{"compound": "Mn4CuAgGa2", "space_group": "Pm", "method": "HSE06", "remark": "doubtful: the run may have ended in a false, metastable or unconverged electronic or spin state", "energy of formation [eV per atom]": 1.05}
{"compound": "L12 TiCo3", "space_group": "Pm-3m", "method": "SevenNet-l3i5 (machine-learned potential)", "energy of formation [eV per atom]": -0.31}
{"compound": "Rh2Pt4In7Sn", "space_group": "Pm", "method": "r2SCAN", "energy of formation [eV per atom]": -0.45}
{"compound": "orthorhombic Y2TaAs3O", "space_group": "Immm, #71", "method": "LDA", "remark": "doubtful: it includes the strain energy of another functional's geometry", "energy of formation [eV per atom]": -1.36}
{"compound": "SiPb", "space_group": "I-4m2", "method": "PET-OMat-S (machine-learned potential)", "energy of formation [eV per atom]": 0.57}
{"compound": "VNi3Si2", "space_group": "P-6m2", "method": "PET-OMat-S (machine-learned potential)", "energy of formation [eV per atom]": -0.29}
{"compound": "monoclinic LiBa2Fe2N3", "space_group": "C2/c, #15", "method": "PBEsol", "energy of formation [eV per atom]": -0.63}
{"compound": "RaAg2SiSe4", "space_group": "I222", "method": "r2SCAN", "energy of formation [eV per atom]": -0.91}
{"compound": "cubic Y2Se3 (yttrium(III) selenide)", "space_group": "Ia-3, #206", "method": "r2SCAN", "energy of formation [eV per atom]": -2.20}
{"compound": "trigonal Ti2Au4Cd3", "space_group": "P-3m1, #164", "method": "HSE06", "energy of formation [eV per atom]": -0.20}
{"compound": "trigonal ZnPtF6", "space_group": "P-31c, #163", "method": "r2SCAN", "energy of formation [eV per atom]": -1.95}
{"compound": "MoNi9Sb2", "space_group": "P4/mmm", "method": "r2SCAN", "energy of formation [eV per atom]": -0.05}
{"compound": "tetragonal Mg4LaAl3", "space_group": "P4/mmm, #123", "method": "PBEsol", "energy of formation [eV per atom]": -0.10}
{"compound": "tetragonal YGe2", "space_group": "I4/mmm, #139", "method": "PBEsol", "energy of formation [eV per atom]": -0.47}
{"compound": "rhombohedral ZnGeSe3", "space_group": "R-3, #148", "method": "r2SCAN", "energy of formation [eV per atom]": -0.32}
{"compound": "rhombohedral Ba4N2BrI", "space_group": "R-3m, #166", "method": "PBEsol", "remark": "doubtful: two programs disagree under PBEsol", "energy of formation [eV per atom]": -1.29}